DFT results

HSE06 hybrid DFT predicts that Mo incorporated on the W sublattice (Mo_{W}) (next to 6 Si, 2 Ti and 4 W) in Si₈Ti₃V₃W₂ (Pmm2) (sublattice concentration 1/4) has a density of states within about 0.4 eV of the Fermi energy of 0.374 states/eV per atom.
HISS predicts that the INa₂O₆Sc(11-20) surface (R-3) (slab thickness = 11.0 Å) has an ionization potential (IP) of 7.78 eV.
DFT (PBEsol) gives O₃RuSr (Imma) an enthalpy of formation of -1.87 eV atom⁻¹.
r2SCAN+SOC predicts that the Pd₃Pt(100) surface (I4/mmm) (slab thickness = 3.9 Å) has an E_vac − E_F of 5.11 eV.
PET-OMat-S+D3(BJ) (machine-learned potential) gives ordered In₀.₂₅Al₀.₇₅P₀.₅As₀.₅ (Amm2) an average volume per atom of 22.7 Å³/atom.
HSE06 hybrid DFT gives Cu substituting for Pd in CsPdCl3 (Ibam) (1 in 8) (remark: doubtful) a theoretical largest eigenvalue gap in the neighborhood of the Fermi level of 2.831 eV.
r2SCAN meta-GGA predicts that C₂Nb₃ (R-3c) has a unit-cell parameter a of 5.476 Å and a length of lattice vector c of 15.04 Å.
DFT-LDA gives Cu substituting for Ni (4-fold site) in La2RuNi3Si4 (P-4m2) (16.7% Cu) a density of states within about 0.4 eV of the Fermi energy of 0.530 states/eV per atom.
HSE06 hybrid DFT gives the (11-20) surface of Al4PAsSb2 (P3m1) (6.2 Å film) a theoretical energy gap of 1.25 eV.
optB88-vdW gives the Au₄Mg₃Y₂(10-10) surface (P-3m1) (slab thickness = 8.2 Å) an E_vac − E_F of 3.08 eV.
r2SCAN meta-GGA predicts that CrRu₁₀V (P1) has a mass per unit volume of 11.53 g/cc, a nearest-neighbor distance averaged over all atoms of 2.610 Å, a unit-cell parameter a of 5.029 Å, a b of 5.397 Å, a length of lattice vector c of 6.865 Å and an average nearest-neighbor distance around Cr (CN = 12) of 2.650 Å.
vdW-DF-cx predicts that a neutral vacant Si site (Va_{Si}) (next to 8 Mo, 1 Ta and 1 V) in Mo₈Si₆TaV (C2) (32 atoms/cell) has a density of states within about 0.4 eV of the Fermi energy of 0.659 states/eV per atom.
r2SCAN+SOC gives the (001) surface of TiVGe (P4/nmm) (7.0 Å film) a surface energy per unit area of 1.91 J/m^2.
DFT (PBEsol) predicts that a neutral vacant Nb site (VNb) in AlFeIrNb (F-43m) (32-atom cell, μ_i = μ_i(pure element)) has a formation energy of 2.40 eV.
r2SCAN meta-GGA predicts that Co incorporated on the Cu sublattice (CoCu) in Cu₂HfSe₅Sr₂ (C2/m) (Co doping level: 16.7%) has a theoretical largest eigenvalue gap in the neighborhood of the Fermi level of 0.218 eV and a theoretical HOMO-LUMO gap of 0.218 eV.
r2SCAN+D3(BJ)-ATM gives AgAu₂Cu₃In₈ (P1) a density of states within about 0.4 eV of the Fermi energy of 0.350 states/eV per atom.
r2SCAN+rVV10 predicts that MgInCl3 (Pm-3m) has a theoretical largest eigenvalue gap in the neighborhood of the Fermi level of 3.727 eV and a theoretical HOMO-LUMO gap of 3.727 eV.
DFT-LDA gives the BK₃P₂(110) surface (C2/c) (slab thickness = 6.2 Å) an ionization potential (IP) of 3.06 eV.
DFT (PBEsol) predicts that the Nb₂RuTa₂(110) surface (I4/mmm) (slab thickness = 6.8 Å) has a surface energy per unit area of 2.70 J/m^2.
r2SCAN meta-GGA predicts that Pt16GaCu15 (R-3m) has a unit-cell parameter a of 10.94 Å and a length of lattice vector c of 12.69 Å.
optB88-vdW gives Ba₂OP₂Sr₂ (I4/mmm) a C44 of 22.96 GPa, a ν (Hill average) of 0.242, a polycrystalline longitudinal elastic wave velocity v_l of 4.617 km/s, a transverse sound velocity v_t of the polycrystalline aggregate of 2.693 km/s and a Θ_D (elastic) of 290.8 K.
HSE06 hybrid DFT predicts that CaPbZn (P6₃mc) has a theoretical energy gap of 0.00 eV.
DFT (PBEsol) predicts that a neutral vacant Ag site (VAg) (site 6 of 8) in Ag₈CuIn₃ (P3m1) (48-atom cell, μ_i = μ_i(pure element)) has a formation energy of 0.79 eV.
SOGGA predicts that P substituting for O (site 2 of 3) in CaSeO3 (P21/c) (1 in 24) (remark: doubtful: it includes the strain energy of another functional's geometry) has a substitution energy E_sub of 5.59 eV.